Simulation summary

When orthorhombic rubidium barium manganese oxide (RbBaMnO$_4$) (Pnma) is calculated with r2SCAN+U, the bulk modulus is 54 GPa.
We ran the Bethe-Salpeter equation (on r2SCAN's bands) on thortveitite-type Sc2Ge2O7 (C2/m) (gap: G0W0) and found that its binding energy of the lowest singlet exciton by the Bethe-Salpeter equation is 1.177 eV, its height of the first bright exciton above the lowest singlet is 0.000 meV, its separation of the lowest singlet from the first that isn't dark is 0.000 meV, its total oscillator strength of the first bright exciton is 0.33 per nm³, its best-polarised oscillator strength of the first bright exciton is 1.0 per nm³ and its height of the lowest singlet exciton above the lowest triplet is 49.5 meV.
We ran r2SCAN meta-GGA on tetragonal iron aluminum boride (Fe$_5$Al$_2$B) (I4/mcm) and found that its width of the hyperbolic range of photon energy is 0.00 eV, its chroma C* is 4, its lightness L* is 80, its redness a* is 0.00, its yellowness b* is 4 and its least plasma energy over polarisations is 2.26 eV.
When the (11$\bar{2}$0) facet of trigonal lutetium copper telluride (LuCuTe$_2$) (P3m1) is calculated with r2SCAN meta-GGA, the surface energy is 0.54 J/m².
We ran r2SCAN meta-GGA on CdGeP$_2$ chalcopyrite and found that its shear modulus is 39 GPa and its Young's modulus is 99 GPa.
We ran r2SCAN meta-GGA on trigonal Mg1 Se1 Te1 Zn1 (P3m1) (temperature: 300) and found that its lattice thermal conductivity along c at 300 K by the Boltzmann equation in r2SCAN is 10.92 W/(m K).
When hexagonal calcium nitride (Ca$_3$N) (P6$_3$/mcm) is calculated with DFT (PBEsol), the volume is 28.4 Å³ per atom.
When orthorhombic lanthanum scandium oxide (LaSc$_2$O$_4$) (Cmcm) is calculated with r2SCAN meta-GGA, the computed band gap is 0.00 eV.
When orthorhombic gallium vanadium oxide (GaVO$_4$) (Cmcm) (temperature: 300, mass of: Ga, mass: 52.0) is calculated with Boltzmann equation in r2SCAN+U, with Ga's mass set to 52, the mean lattice thermal conductivity at 300 K by the Boltzmann equation in r2SCAN+U, with one element's mass changed is 13.58 W/(m K), the lattice thermal conductivity in its best direction at 300 K by the Boltzmann equation in r2SCAN+U, with one element's mass changed is 16.45 W/(m K), the lattice thermal conductivity in its worst direction at 300 K by the Boltzmann equation in r2SCAN+U, with one element's mass changed is 11.73 W/(m K), the ratio of the best direction's lattice thermal conductivity to the worst's at 300 K by the Boltzmann equation in r2SCAN+U, with one element's mass changed is 1.40, the mean lattice thermal conductivity with one isotope of each element at 300 K by the Boltzmann equation in r2SCAN+U, with one element's mass changed is 13.64 W/(m K) and the mean width of the phonons, as a share of their frequency, at 300 K by the Boltzmann equation in r2SCAN+U, with one element's mass changed is 1.52 %.
When rhombohedral Cr1 Mg1 O12 P3 Ti1 (R3c) is calculated with r2SCAN+U, the volume is 11.9 Å³ per atom.
When Zr3Te4S2 (C2/m) is calculated with rev-vdW-DF2, the volume is 28.2 Å³ per atom.
When Hf6ON (R-3) is calculated with r2SCAN+rVV10, the bulk modulus is 163 GPa.